* Zn₂MgO₃ (Immm): LAK (remark: doubtful: it includes the strain energy of another functional's geometry) energy relative to the Imm2 structure 70.64 meV/atom